Simulation summary

crystal, symmetry, system, method, remark, result, experimental value
AlTi17O36, I-4m2, -, r2SCAN+U, -, volume 11.4 Å³ per atom, -
tungsten platinum carbide (W2Pt2C), P-3m1, (01-11) facet, r2SCAN meta-GGA, -, work function 4.66 eV, -
Cd1 Ge1 Li2 Se4, Pmn21, -, HSE06 hybrid DFT, -, calculated band gap 2.51 eV, Cd1 Ge1 Li2 Se4 (orthorhombic): band gap = 2.5 eV
intermetallic Rb2Au, P-3m1, -, r2SCAN+rVV10, the magnetic order is undecided, net magnetic moment 0.13 μB per atom, -
rhenium ruthenium aluminum silicide (ReRuAlSi2), I4mm, -, "r2SCAN, quasi-harmonic to first order", -, thermal expansion along c at 300 K by r2SCAN 6.7 10⁻⁶/K, -
thiospinel CuIr2S4, -, -, r2SCAN+rVV10, -, bulk modulus 131 GPa, -
ordered Cd0.8Zn0.2Te, R3m, -, r2SCAN+rVV10, -, formation energy -0.51 eV per atom, -
SiO2, C2, -, "r2SCAN+rVV10, with faces that a learned potential relaxed and DFT didn't", -, "formation energy of a 5 nm particle, from slabs that a learned potential relaxed and DFT didn't -2.769 eV per atom", -
potassium manganate(VII), Pnma, element: O, r2SCAN+U, -, energy of a vacancy of O in a face 0.79 eV, -
TaRuTe4, C2/m, -, r2SCAN meta-GGA, -, formation energy -0.39 eV per atom, -
palladium zinc arsenide (Pd38Zn6As), Amm2, -, r2SCAN meta-GGA, -, calculated band gap 0.00 eV, -
titanium vanadium antimonide (TiVSb4), P2/m, (100) facet, r2SCAN meta-GGA, -, surface energy 0.71 J/m², -
intermetallic NiPd2, P-3m1, (01-11) facet, r2SCAN meta-GGA, -, surface energy 1.58 J/m², -
barium bismuth oxide (Ba2Bi2O5), P3121, -, r2SCAN+U, -, calculated band gap 1.22 eV, -
As4 Be1 Ge2 Zn1, Pc, -, "py-sc-fermi, on r2SCAN's energies with HSE06's band edges", -, "Fermi level at 300 K, above the valence-band top -0.03 eV; log10 of the free holes per cm³ at 300 K 19.3", -
Mg3V2O8, P4332, (210) surface, r2SCAN meta-GGA, -, surface energy 1.18 J/m², -
intermetallic LiRe2Al5, P4/mmm, -, r2SCAN meta-GGA, -, formation energy -0.18 eV per atom, -
Al1 Hf3 Ni1 Pt2 Sb1 Sn1, Imm2, "neutral Ni vacancy defect (VNi), Ni-rich", r2SCAN meta-GGA, -, formation energy 3.05 eV, -
wolframite-type ScTaO4, P2/c, interstitial Cl, "the study of a defect (r2SCAN, against HSE06's band edges)", -, "defect's formation energy in mid-gap, under the growth that favours it 5.35 eV; mid-gap cost of interstitial Cl from its element 4.15 eV", -
intermetallic Ba2ThPd3, Immm, -, r2SCAN meta-GGA, -, bulk modulus 33 GPa, -
strontium pyroniobate, P21, -, r2SCAN meta-GGA, -, density 5.17 g/cm³; energy above competing phases -10 meV/atom; cohesive energy 6.51 eV/atom, Sr2Nb2O7 (Cmc21): density = 5.206 g/cm³ (from XRD lattice parameters)
Al5 As1 O10, P1, -, G0W0 with spin-orbit coupling, -, calculated band gap 6.91 eV, -
Ge1 O6 Sn2, P-421m, -, r2SCAN meta-GGA, -, net magnetic moment 0.00 μB per atom, -
BeAl2O4, R-3, -, r2SCAN meta-GGA, -, density 2.93 g/cm³; energy above competing phases 47 meV/atom; cohesive energy 6.37 eV/atom, "BeAl2O4 (chrysoberyl, Pnma): density = 3.7 g/cm³ (from specific gravity)"